We ran DFT-r2SCAN on Sc2Pd2BiSb [Pm] and found that its first-neighbor distance r(Sc–Pd) is 2.70 Å, its first-neighbor distance r(Pd–Sb) is 2.72 Å and its first-neighbor distance r(Pd–Bi) is 2.78 Å. We ran r2SCAN+rVV10 on VTe4At [P-1] and found that its distance between nearest tellurium atoms is 2.70 Å, its first-neighbor distance r(V–Te) is 2.73 Å and its first-neighbor distance r(Te–At) is 3.38 Å. When PuOsB4 [Pbam] is calculated with DFT-r2SCAN, the distance between nearest boron atoms is 1.74 Å, the first-neighbor distance r(Os–B) is 2.27 Å and the first-neighbor distance r(Pu–B) is 2.65 Å. When Rb2VSeS2 [C2/m] is calculated with r2SCAN+rVV10, the first-neighbor distance r(V–S) is 2.15 Å, the first-neighbor distance r(V–Se) is 2.28 Å and the first-neighbor distance r(Rb–S) is 3.28 Å. We ran r2SCAN+rVV10 on CuMnIn2Te4 [I-42m] and found that its first-neighbor distance r(Cu–Te) is 2.58 Å, its first-neighbor distance r(Mn–Te) is 2.70 Å and its first-neighbor distance r(In–Te) is 2.87 Å. We ran r2SCAN+rVV10 on CuPtTe4 [P2/m] and found that its first-neighbor distance r(Cu–Te) is 2.65 Å and its first-neighbor distance r(Pt–Te) is 2.68 Å. We ran DFT-r2SCAN on YSc2ZrSb2 [I4mm] and found that its first-neighbor distance r(Sc–Sb) is 2.98 Å, its first-neighbor distance r(Y–Sb) is 3.02 Å and its first-neighbor distance r(Zr–Sb) is 3.07 Å. We ran DFT-r2SCAN on Fe4Rh2Pd2Pt [C2/m] and found that its first-neighbor distance r(Fe–Rh) is 2.61 Å, its first-neighbor distance r(Fe–Pd) is 2.62 Å and its first-neighbor distance r(Fe–Pt) is 2.64 Å. We ran r2SCAN+U on Zn2NiSeO6 [C2/c] and found that its first-neighbor distance r(Se–O) is 1.78 Å, its first-neighbor distance r(Zn–O) is 1.91 Å and its first-neighbor distance r(Ni–O) is 2.01 Å. We ran r2SCAN+rVV10 on Y3SbTe2 [P-3m1] and found that its first-neighbor distance r(Y–Sb) is 3.04 Å and its first-neighbor distance r(Y–Te) is 3.08 Å. We ran DFT-r2SCAN on NiAu5Ga4 [C2/m] and found that its first-neighbor distance r(Ni–Ga) is 2.40 Å and its first-neighbor distance r(Au–Ga) is 2.59 Å. When C9H6O4 [P2_1/c] is calculated with r2SCAN+rVV10, the first-neighbor distance r(C–H) is 1.08 Å, the first-neighbor distance r(C–O) is 1.21 Å and the distance between nearest carbon atoms is 1.37 Å. We ran DFT-r2SCAN on TaRhZn2 [P4mm] and found that its distance between nearest zinc atoms is 2.62 Å, its first-neighbor distance r(Rh–Zn) is 2.64 Å and its first-neighbor distance r(Ta–Rh) is 2.66 Å. When C6H9ClCuN2O4 [P-1] is calculated with r2SCAN+rVV10, the first-neighbor distance r(H–O) is 0.97 Å, the first-neighbor distance r(H–C) is 1.08 Å, the first-neighbor distance r(C–O) is 1.23 Å, the first-neighbor distance r(N–C) is 1.33 Å, the first-neighbor distance r(Cu–O) is 1.94 Å and the first-neighbor distance r(Cu–Cl) is 2.25 Å. We ran r2SCAN+rVV10 on Ni2PtTe6 [C2/m] and found that its first-neighbor distance r(Ni–Te) is 2.58 Å and its first-neighbor distance r(Pt–Te) is 2.68 Å. We ran r2SCAN+U+rVV10 on Tl2MnIn2Cl6 [C2/m] and found that its first-neighbor distance r(Mn–Cl) is 2.56 Å, its first-neighbor distance r(In–Cl) is 2.96 Å and its first-neighbor distance r(Tl–Cl) is 3.03 Å. When Ag8Zn4Ga [C2/m] is calculated with DFT-r2SCAN, the distance between nearest zinc atoms is 2.64 Å, the first-neighbor distance r(Ag–Zn) is 2.73 Å, the first-neighbor distance r(Ag–Ga) is 2.77 Å and the distance between nearest silver atoms is 2.80 Å. We ran DFT-r2SCAN on CaRu2Si2 [Fddd] and found that its first-neighbor distance r(Ru–Si) is 2.29 Å and its first-neighbor distance r(Ca–Si) is 3.22 Å. We ran DFT-r2SCAN on Li3CrH2O2 [Cmmm] and found that its first-neighbor distance r(Cr–H) is 1.78 Å and its first-neighbor distance r(Li–O) is 1.95 Å. We ran DFT-r2SCAN on Y2Ni3PtGa2 [P3m1] and found that its first-neighbor distance r(Ni–Ga) is 2.46 Å, its first-neighbor distance r(Pt–Ga) is 2.53 Å and its first-neighbor distance r(Y–Ni) is 2.71 Å. We ran DFT-r2SCAN on V3Pd2Pt3 [Immm] and found that its first-neighbor distance r(V–Pd) is 2.67 Å and its first-neighbor distance r(V–Pt) is 2.68 Å. When AgCoTe4 [C2/m] is calculated with r2SCAN+rVV10, the first-neighbor distance r(Co–Te) is 2.51 Å and the first-neighbor distance r(Ag–Te) is 2.75 Å. When SrY2Zn6 [P6/mmm] is calculated with DFT-r2SCAN, the distance between nearest zinc atoms is 2.50 Å, the first-neighbor distance r(Y–Zn) is 3.15 Å and the first-neighbor distance r(Sr–Zn) is 3.21 Å. When MnFeAl2 [Pmmm] is calculated with DFT-r2SCAN, the first-neighbor distance r(Fe–Al) is 2.57 Å and the first-neighbor distance r(Mn–Al) is 2.64 Å.